Task: estimate the GGA-PBEsol result for ScTaN₂ (P6₃/mmc) (strained +3% in shear between [0001] and [11̄00]).
Answer: DOS near EF (about ±0.2 eV) 0.019 states/eV per atom, E_strained − E_unstrained 6.113 meV atom⁻¹ and tangential stress 6.170 GPa